formula & case & functional & remark & equilibrium trap charge state with E_F at E_v of Si [e] & stable charge state at the Si CBM [e] \\
\hline
interstitial hydrogen near the interface between SiO2 and Si(110) & 0.1 Å into the Si from interface 2, bonded to 2 Si at charge +1, bonded to 1 Si at charge -1 & HSE06 & one site in one model; shallow levels aren't counted; its depth differs with its charge & 1 & -1 \\